tetragonal Nb1 O8 Rb3 (I-42m); PBEsol; atomic volume 16.5 Å³/atom